Calculations on cubic Sc6SiGeC2 [Fm-3m, cubic] with DFT (LDA) yield an isotropic aggregate V_S of 4.861 km/s and a θ_D from the mean sound velocity of 627.8 K.

Calculations on rhombohedral LaCd [R-3m, rhombohedral] with DFT-r2SCAN yield a unit cell dimension a of 5.556 Å, a cell length c of 6.801 Å, a volumetric mass density of 6.885 g/cc, a mean nearest-neighbour (NN) spacing of 3.401 Å and an average distance from La to its 8 nearest neighbors of 3.402 Å.

Calculations on tetragonal SrCa3Zn2 [P4/mmm, tetragonal] with PET-OMAD-S (machine-learned potential) yield a min. optical phonon freq. at Γ (imag. as negative) of 49.70 cm⁻¹.

With DFT (LDA), we obtain for cubic RuIr7 [Fm-3m, cubic] a volume of 13.9 Å³ per atom.

Calculations on Li2GaBSe4 [I-4] (on the lattice of Li2GaBS4) with DFT-r2SCAN (remark: without LO-TO splitting) yield a highest optical phonon frequency at Γ of 647 cm⁻¹.

Calculations on rhombohedral TiNBr [R-3m, rhombohedral] ([11-20] axis strained uniaxially by -1%) with HSE06+D3(BJ) yield a calculated band gap of 1.35 eV.

Calculations on trigonal SnGe6C [P3m1, trigonal] ([0001] axis strained uniaxially by +1.5%) with DFT-r2SCAN yield a unit cell dimension a of 3.895 Å, a cell length c of 13.22 Å, a volumetric mass density of 5.416 g/cc, a mean nearest-neighbour (NN) spacing of 2.333 Å, a minimum first-shell distance around C of 2.037 Å and a longest C–neighbour distance in the first coordination sphere of 2.037 Å.

Calculations on tetragonal LaTi2Ir2 [I4/mmm, tetragonal] with DFT-PBEsol yield a volume of 19.5 Å³ per atom.